Calculated properties

We ran r²SCAN on the (001) surface of ZrPtGa2 [Pnma] (4.9 Å film) and found that its density of states N(E) averaged over approximately EF ± 0.2 eV is 0.523 states/eV per atom.
When strontium calcium indium nitride (Sr2Ca2In2N) [I4_1/amd] is calculated with HSE06, the density of states N(E) averaged over approximately EF ± 0.4 eV is 0.305 states/eV per atom.
We ran HSE06 on hafnium vanadium phosphide (HfV2P) [Cmcm] and found that its density of states N(E) averaged over approximately EF ± 0.4 eV is 0.351 states/eV per atom.
When palladium aluminum germanide (Pd7AlGe2) [I4/mmm] is calculated with PBEsol (remark: without LO-TO splitting), the highest phonon wavenumber at q = 0 (without LO–TO splitting) is 251 1/cm.
We ran r²SCAN+rVV10 on a neutral Ni-on-Y antisite in MgYNi4 [F-43m] (24-atom cell, from the pure elements) and found that its E_form is 2.8 eV.
We ran r²SCAN-L on CaInB2O6 [R-3] and found that its density of states N(E) averaged over approximately EF ± 0.4 eV is 0.474 states/eV per atom.
When a neutral Fr-on-Tl antisite in Fr4TlF5 [I4] (40-atom cell) is calculated with PBEsol, the theoretical largest eigenvalue gap in the neighborhood of the Fermi level is 4.410 eV and the theoretical HOMO-LUMO gap is 4.410 eV.
When hafnium zirconium niobium sulfide (Hf2ZrNbS8) [P3m1] is calculated with OFR2, the density of states N(E) averaged over approximately EF ± 0.4 eV is 0.233 states/eV per atom.
We ran PBEsol on scandium indium aluminum nitride (ScIn2AlN4) [R3m] and found that its atomic volume is 11 Å³ per atom.
We ran vdW-DF on a (110)-oriented surface of CrFeCoGa intermetallic [F-43m] (t_film = 4.0 Å) (remark: doubtful) and found that its theoretical bandgap energy is 0.0 eV.
When the (11-20) surface of Ni3Si4 [R-3m] (9.0 Å film) is calculated with r²SCAN, the ⟨dNN⟩ is 2.245 Å, the height difference between the highest and lowest nuclei in the film is 7.293 Å and the shortest interatomic distance is 2.191 Å.
We ran HSE06+D3(BJ) on In4CdGa11Se12S4 [R3m] and found that its theoretical largest eigenvalue gap in the neighborhood of the Fermi level is 1.266 eV and its theoretical HOMO-LUMO gap is 0.000 eV.
We ran r²SCAN+rVV10 on an isolated sheet of SnGeS2Se2 [P2_1/m] (3-layer) and found that its directional harmonic mean hole mass ⟨1/mh*⟩⁻¹ is 0.444 mₑ.
When vanadium titanium oxide (V2Ti2O7) [P-1] is calculated with LDA, the max. atomic spin moment ms is 1.999 μ_B.
When ZrOsFeSn [P-43m] is calculated with PBEsol, the ΔHf is -0.3 eV atom⁻¹.
We ran r²SCAN on a (100)-oriented surface of lithium thioindate (LiInS2) [Pna2_1] (t_film = 10.3 Å) and found that its E_surf is 0.6 J/m^2.
When ZnIr2Sn2 intermetallic [P-3m1] is calculated with HSE06, the density of states N(E) averaged over approximately EF ± 0.4 eV is 0.307 states/eV per atom.
We ran r²SCAN on neutral interstitial Ba in BaCdOPo [P6_3mc] (32-atom supercell, referenced to the pure elements) (remark: doubtful) and found that its E_form is 1.9 eV.
When a neutral Ca-on-Ge antisite in Ca2GeP2 [Cmc21] (30-atom cell, from the pure elements) is calculated with SevenNet-l3i5 (machine-learned potential), the E_form is -0.7 eV.
We ran PBEsol on substitutional Sr on the La site in a sheet of lanthanum thallium iodide (LaTlI) (1 in every 8 substituted) (remark: doubtful: the moment doesn't fit the electron count, so bands are partly filled on this k-mesh) and found that its total spin magnetic moment of the cell is 0.552 μ_B and its max. atomic spin moment ms is 0.031 μ_B.
We ran PBEsol on VCo2Si3 [R3m] and found that its density of states N(E) averaged over approximately EF ± 0.4 eV is 0.492 states/eV per atom.
When substitutional P on the C site (site 4 of 6) in tantalum niobium vanadium carbide (Ta4NbV3C8) [Pmm2] (1 in every 16 substituted) is calculated with PBEsol, the density of states N(E) averaged over approximately EF ± 0.4 eV is 0.407 states/eV per atom.
We ran BLYP on substitutional Ca on the Mg site (next to 2 S and 4 Se) in Mg5S4Se [I4/mmm] (1 in every 25 substituted) and found that its theoretical largest eigenvalue gap in the neighborhood of the Fermi level is 2.552 eV and its theoretical HOMO-LUMO gap is 2.552 eV.
When substitutional Ga on the Ge site (site 2 of 2) in molybdenum platinum germanide (Mo12PtGe3) [Pmmm] (1 in every 6 substituted) is calculated with r²SCAN, the a-axis length is 4.943 Å, the b lattice parameter is 4.955 Å, the unit cell dimension c is 9.900 Å, the doped-site bond distance d_avg, averaged over the 12 nearest neighbours is 2.761 Å and the volumetric strain based on volume per atom is 0.027 %.
When a (100)-oriented surface of Ba8Mg intermetallic [I4/mmm] (t_film = 14.2 Å) is calculated with PBEsol, the E_surf is 0.3 J/m^2.
We ran r²SCAN on substitutional Se on the O site (next to 4 La) in pyrochlore-type lanthanum zirconate (1 in every 28 substituted) and found that its substitutional energy is 6.9 eV.
We ran PBEsol on a neutral N monovacancy in hafnium aluminum nitride (Hf6Al2N) [Fm-3m] (36-atom supercell) and found that its density of states N(E) averaged over approximately EF ± 0.4 eV is 0.739 states/eV per atom.
We ran HSE06 on a (100) slab of yttrium aluminum oxide (YAl3O6) (about 10 Å thick, orientation given in the ordered crystal's axes, with lutetium in place of the outermost aluminum) and found that its theoretical bandgap energy is 1.3 eV.
When substitutional Mo on the Nb site in tantalum niobium nitride (Ta2NbN3) [P-6] (1 in every 6 substituted) is calculated with r²SCAN, the substitutional energy is 2.4 eV.
When a (11-20)-oriented surface of CoCu5Sn6 intermetallic [R-3] (t_film = 10.6 Å) is calculated with LDA, the work function φ is 4.6 eV.
We ran HSE12s+SOC on a neutral Ba monovacancy in BaRhAl6 intermetallic [P4/mmm] (32-atom supercell) and found that its density of states N(E) averaged over approximately EF ± 0.4 eV is 0.352 states/eV per atom.
We ran r²SCAN on a (100)-oriented surface of potassium gold telluride (KAuTe2) [P4/mbm] (t_film = 8.0 Å) and found that its CBM depth below vacuum is 4.3 eV.